{"compound": "RbMnCrTe2", "space_group": "I-4m2", "method": "DFT-r2SCAN", "net magnetic moment μ [μB/atom]": 0.00}
{"compound": "tetragonal intermetallic Zr6RhPd2", "space_group": "I4/mcm", "method": "DFT-r2SCAN", "net magnetic moment μ [μB/atom]": 0.00}
{"compound": "monoclinic copper manganese oxide (Cu4Mn7O16)", "space_group": "C2/m", "method": "DFT-r2SCAN", "net magnetic moment μ [μB/atom]": 0.78}
{"compound": "NaNi2TeO6", "space_group": "C2", "method": "r²SCAN+U", "net magnetic moment μ [μB/atom]": 0.00}
{"compound": "rhombohedral LiHf2N2Cl2", "space_group": "R-3m", "method": "DFT-r2SCAN", "net magnetic moment μ [μB/atom]": 0.00}
{"compound": "orthorhombic intermetallic Y3Pt4Al7", "space_group": "Immm", "method": "DFT-r2SCAN", "net magnetic moment μ [μB/atom]": 0.00}
{"compound": "trigonal cobalt(IV) oxide (CoO2)", "space_group": "P-31m", "method": "r²SCAN+rVV10", "net magnetic moment μ [μB/atom]": 0.33}
{"compound": "hexagonal silver manganese chloride (AgMnCl3)", "space_group": "P6322", "method": "r²SCAN+rVV10", "net magnetic moment μ [μB/atom]": 0.00}